compound & system & theory & remark & result \\
\hline
amorphous-phase InGaZnO4 & reaction Zn-O + NH3 → Zn-NH2 + H-O of one molecule with one Zn-O bond, at one 1.97 Å bond picked for a low transition state, with the attacked Zn bonded to 5 O, and the leaving O to 2 Zn, 1 Ga and 1 In at angles of 91°, 104° and 148° to the bond & r2SCAN+rVV10 & a learned potential made the glass; other bonds change too; the attacked bond doesn't fully break; includes a lasting rearrangement of the glass; a higher saddle may lie on the way & zero-point correction to E_TS, with the free gas and the empty glass as reference 0.08 eV \\
amorphous-phase Nb2O5 & reaction Nb-O + CH3OH → Nb-OCH3 + H-O of one molecule with one Nb-O bond, at a typical Nb–O–Nb linkage of 110°, breaking bond 2.05 Å, target Nb bonded to 7 O, leaving O to 2 Nb & r2SCAN+rVV10 & a learned potential made the glass; other bonds change too; the attacked bond doesn't fully break & zero-point correction to E_TS, with the free gas and the empty glass as reference 0.01 eV; change in zero-point energy on reaction (from the free molecule and the empty glass) 0.11 eV \\
amorphous-phase Si4O5N2 & reaction Si-O + HBr → Si-Br + H-O of one molecule with one Si-O bond, one representative site, d(Si–O) = 1.66 Å, ∠Si–O–Si = 93°, attacked Si bound to 3 O + 1 N, leaving O to 2 Si & r2SCAN+rVV10 & a learned potential made the glass; the attacked bond doesn't fully break & zero-point correction to E_TS, with the free gas and the empty glass as reference 0.02 eV; change in zero-point energy on reaction (from the free molecule and the empty glass) 0.15 eV \\
amorphous SiO_x (x = 1.75) in a supercell of composition Si40O70 & reaction Si-O + HCl → Si-Cl + H-O of one molecule with one Si-O bond, at a typical Si–O–Si linkage of 137°, breaking bond 1.63 Å, target Si bonded to 4 O, leaving O to 2 Si & r2SCAN+rVV10 & the glass is a bond-switching model; rough, as the saddle's unstable mode wasn't resolved & zero-point correction to E_TS, with the free gas and the empty glass as reference 0.09 eV \\
amorphous-phase GeS2 & reaction S-S + CH3OH → S-OCH3 + H-S of one molecule with one S-S bond, d(S–S) = 2.05 Å for a single typical bond, attacked S: 1 S, 1 Ge, leaving S: 1 S, 1 Ge, 93° to the bond & r2SCAN+rVV10 & a learned potential made the glass; the highest of 2 saddles & zero-point correction to E_TS, with the free gas and the empty glass as reference -0.05 eV \\
a-SiOCN (11 at.% H, Si40O40N18C10H14 supercell) & reaction Si-O + H2S → Si-SH + H-O of one molecule with one Si-O bond, one typical site, d(Si–O) = 1.66 Å, ∠Si–O–Si = 120°, attacked Si coordination 2 O + 1 N + 1 C, leaving O coordination 2 Si & r2SCAN+rVV10 & the glass is a bond-switching model; rough, as the saddle's unstable mode wasn't resolved; the attacked bond doesn't fully break & zero-point correction to E_TS, with the free gas and the empty glass as reference 0.09 eV \\
amorphous-phase TiO2 & reaction Ti-O + CH3OH → Ti-OCH3 + H-O of one molecule with one Ti-O bond, one site chosen for a low-lying TS, d(Ti–O) = 2.08 Å, ∠Ti–O–Ti = 143°, 5 O on the attacked Ti, 2 Ti on the leaving O & r2SCAN+rVV10 & a learned potential made the glass; other bonds change too; the attacked bond doesn't fully break & zero-point correction to E_TS, with the free gas and the empty glass as reference -0.01 eV; change in zero-point energy on reaction (from the free molecule and the empty glass) 0.08 eV \\
SiCO glass without hydrogen (carbon content 9 at.%, represented by Si42C10O64) & reaction Si-C + CH3OH → Si-OCH3 + H-C of one molecule with one Si-C bond, site: 1.97 Å Si–C bond selected for low product energy, Si coordinated by 3 O and 1 C, leaving C by 4 Si, angles to the bond 100°, 110° and 111° & r2SCAN+rVV10 & the glass is a bond-switching model; other bonds change too; the highest of 3 saddles; the H passes by way of another atom; a higher saddle may lie on the way & zero-point correction to E_TS, with the free gas and the empty glass as reference 0.00 eV \\